Computed values

Q: What does LDA give for CoNi2Ga3 (No. 123) (under 8 GPa pressure)?
A: The V/N is 11.0 Å^3/atom.

Task: estimate the HSEsol result for BeHgGe2As4 (I-42m).
Answer: V/N 21.7 Å^3/atom

Q: What does PBEsol give for GaAl3AsSb3 (No. 156)?
A: The V/N is 27.7 Å^3/atom.

Q: What does r2SCAN give for InSnSb (P3m1) (+0.75% uniaxial strain along [0001])?
A: The V/N is 29.6 Å^3/atom.